Computed values

Formula; Case; Functional; Remark; Bader charge of the attacked S [e]; Bader charge of the leaving S [e]
non-crystalline GeS2; reaction S-S + HBr → S-Br + H-S of one molecule with one S-S bond, at one 2.05 Å bond picked for a low transition state, with the attacked S bonded to 1 S and 1 Ge, and the leaving S to 1 S and 1 Ge at an angle of 101° to the bond, before the molecule comes; r2SCAN+rVV10; a learned potential made the glass; -0.31; -0.31